Computed values

Crystal & Symmetry & System & Functional & Remark & Result \\
\hline
β-Ga2O3 & C2/m & Li on Ga's site next to Si on Ga's site, charge +1, spin 1, on the Ga site with 4 O at a mean 1.84 Å and the Ga site with 4 O at a mean 1.84 Å, about C1 symmetry & HSE06 hybrid DFT & - & sum of Ga atomic spin populations -0.04 electrons; sum of Li atomic spin populations 0.00 electrons; sum of O atomic spin populations 2.04 electrons; sum of Si atomic spin populations 0.00 electrons \\
gallium nitride GaN & - & $\mathrm{Zn_{Ga}}$–$\mathrm{Mn_{Ga}}$ pair, q = +1, S = 1, approx. Cs point group & PBEsol on HSE06 geometries & - & sum of Ga atomic spin populations 0.12 electrons; sum of Mn atomic spin populations 1.76 electrons; sum of N atomic spin populations 0.11 electrons; sum of Zn atomic spin populations 0.01 electrons \\
rutile (TiO$_2$) & - & $\mathrm{Ga_{Ti}}$–$\mathrm{Ga_{Ti}}$ pair, defect charge -1, electron spin 1/2, point symmetry ~C2 & HSE06 hybrid DFT & this charge is never the stable one & sum of Ga atomic spin populations -0.01 electrons; sum of O atomic spin populations 1.04 electrons; sum of Ti atomic spin populations -0.03 electrons \\
gallium phosphide GaP & - & point defect $\mathrm{Ti_{Ga}}$, q = 0, S = 1/2, point group approx. D2 & PBEsol on HSE06 geometries & another electronic state than HSE06's & sum of Ga atomic spin populations 0.11 electrons; sum of P atomic spin populations 0.08 electrons; sum of Ti atomic spin populations 0.81 electrons \\